Sr3As2P [P-62m]; PET-OMAD-S (machine-learned potential); formation energy per atom -1.08 eV atom⁻¹